Computed values

Formula & Symmetry & Theory & Bulk modulus [GPa] \\
\hline
Ca5MgO6 & C2/m & r2SCAN+rVV10 & 125 \\